DFT results

isolated Pt⁰–Pb⁰ atom pair, lowest-energy spin-unrestricted solution found by scalar-relativistic Hartree-Fock (remark: unlike r2SCAN's) -> net number of unpaired electrons at 0.5 Å 2, net number of unpaired electrons at 1.6 Å 2
polar orthorhombic (Pca21) ZrO2 with Ca on 3.12% of the cation sites and compensating vacancies on 1.56% of the O sites, (001)-oriented film, ε = +1% (biaxial), one Zr31CaO63 special quasirandom structure, monodomain, x1 along the long cell axis, x3 along P referenced to fluorite by DFT (PBEsol) (remark: not checked against measurements) -> C44 75 GPa, C55 69 GPa, C66 99 GPa
gas-phase reaction WCl(OH)5 → WCl(OH)4 + OH by a collision-limit estimate on PBE0-D3(BJ) (remark: not checked against measurements) -> log10 of an upper bound on the high-pressure rate constant in s⁻¹ at 200 °C -15.1, log10 of an upper bound on the high-pressure rate constant in s⁻¹ at 300 °C -9.3, log10 of an upper bound on the high-pressure rate constant in s⁻¹ at 400 °C -5.2
Ta(CH2)(CH3) adsorbed on Al-terminated Al3Ta(110) by RPBE//rev-vdW-DF2 (remark: the same calculation in rev-vdW-DF2 missed its lab check) -> formation energy, ΔE_form, using solid Ta, CH4 gas and H2 gas as references 2.63 eV
product complex of the gas-phase silylation Nb((CH3)3CN)(N(CH3)2)3 + Si2H6 → Nb((CH3)3CN)(N(CH3)2)2(SiH3) + SiH3N(CH3)2, S = 0 by ωB97M-V//ωB97X-D3(BJ) (remark: not checked against measurements) -> H(298 K) − ΣH(free reactants, 298 K) -12.6 kJ/mol
amorphous In-Zn oxide (In:Zn = 1:5), Zn atom (bonded to 4 O; 3.79 Å from the defect) at interstitial H (charge -1; as a hydroxyl; nearest metals Zn at 2.3 Å, Zn at 2.3 Å, In at 2.5 Å, Zn at 2.6 Å and Zn at 2.6 Å) by DFT (r2SCAN) (remark: not checked against measurements; a learned potential made the glass; it may ionize in a larger cell; metals trap two of the electrons, and in HSE06 such forms are almost never as stable as charge +1; includes a lasting rearrangement of the glass; without the cell's charged background, about 0.2 eV higher per unit of positive charge; with the core hole its sign may differ) -> Zn 1s binding energy shift without final-state effects, relative to the Zn average in the defect-free film -0.32 eV, initial-state contribution to the Zn 1s binding energy shift, referenced to the same atom with no defect present -0.05 eV
amorphous In2O3, In atom (bonded to 5 O at 2.05 to 2.23 Å), undefected host, quenched structure no. 3 by r2SCAN with semicore states (remark: such values missed their lab check, which had only other elements; a learned potential made the glass) -> nuclear quadrupole interaction constant C_Q(¹¹⁵In) 130 MHz
cluster of 3 Mo atoms on adsorbate-free Si(100) in the p(2×2) buckled-dimer reconstruction, prior to any reaction with the substrate by rev-vdW-DF2 (remark: the same calculation in r2SCAN+rVV10 missed its lab check; an atom lies within the surface; may include a change of the surface itself; rests on an intact structure that is metastable against reacting with the surface; the flat form isn't level) -> energy of the heaped or upright form less the flat-lying form -0.31 eV
amorphous HfO2 sandwiched between Ti3AlC(001) electrodes, C atom (bonded to 5 Ti at 2.06 to 2.10 Å and 1 Al at 2.07 Å; bonded to the added Al; 1.9 Å into the electrode from the electrode's outer plane) at Al on Ti's site (in the electrode's outer plane) in a stack by PBEsol ΔSCF on r2SCAN geometries (remark: atoms' shifts narrowly missed their lab check; one small model of the interface; the stack's own moments are left out) -> C 1s binding energy shift with respect to the same atom without the defect 0.07 eV, ΔEB^initial(C 1s) vs. the same atom without the defect 0.10 eV, C 1s chemical shift due to final-state effects, relative to the same atom in the defect-free system -0.03 eV
isolated slab with 6 metal-atom layers built from bulk ferroelectric Pca21 ZrO2 in the (100) orientation, polar axis: c, supercell: 1×2 (51 Å²), surfaces: bare, defects per supercell: 2 Gd_Zr + 1 V_O, dopant position: outermost cation layer by one-shot HSE06 on r2SCAN+rVV10 orbitals and geometries (remark: not checked against measurements; the doped film is only metastable; the k-mesh can miss a band edge; 4f levels left out) -> ionisation energy at the face closer to the dopants 7.57 eV, VBM depth below the far-side vacuum level 8.34 eV, electron affinity (EA) at the face closest to the dopants 2.35 eV, electron affinity of the far surface 3.11 eV, calculated bandgap (counting any surface states) 5.23 eV
Au (Fm-3m), Bi on Au's site at the coherent twin boundary on (111) by RPBE on rescaled r2SCAN geometries (VASP) (remark: not checked against measurements) -> segregation energy at the site closest to the fault plane (negative = bound) -0.058 eV
dissociative attachment process e + TeHI → H⁻ + TeI in the gas phase by ωB97M-V//ωB97X-D3(BJ) (remark: not checked against measurements) -> 0 K thermochemical threshold energy 1.74 eV
P42/nmc-phase HfO2 with 3.12% Sn cation substitution and uncompensated vacancies on 1.56% of the O sites, no applied stress, one SQS realization with cell contents Hf31SnO63 by HSE06 on r2SCAN+rVV10 geometries (remark: the same calculation in r2SCAN+rVV10 missed its lab check) -> ΔE vs. Pca2_1 58.8 meV per formula unit
amorphous Si3N4 surface with 4.3 NH2 nm⁻² and 4.3 NH nm⁻², reaction Mo(CO)6 → Mo(CO)5* + CO at a full inhibitor layer of HCOOH (bound by HCOOH + NH2* → CHO2* + NH3; 4.3 per nm²), A = 1.16 nm² per cell by rev-vdW-DF2//r2SCAN+rVV10 (remark: not checked against measurements; its edge-sharing tetrahedra may be unusually reactive; one patch of a glass that a learned potential made; the slab has a lower form) -> reaction energy with the products still adsorbed, referenced to the separated reactants 0.66 eV
SiBrI2 adsorbate on TaSi2(10-12), Si-terminated by optB88-vdW//rev-vdW-DF2 (remark: the same calculation in rev-vdW-DF2 missed its lab check) -> reaction energy of formation from gaseous HBr, SiH4, HI and H2 -3.59 eV
amorphous In-Ga-Zn oxide (In:Ga:Zn = 5:1:6), In atom (bonded to 5 O; 3.57 Å from the defect) at an O vacancy (charge +2; the missing O was bonded to 1 In and 3 Zn; nearest metals Zn at 2.0 Å, In at 2.3 Å, Zn at 2.4 Å, Zn at 2.5 Å and In at 3.6 Å) by LAK on r2SCAN geometries (remark: such values missed their lab check, which had only other elements; a learned potential made the glass) -> nuclear quadrupole interaction constant C_Q(¹¹⁵In) -74 MHz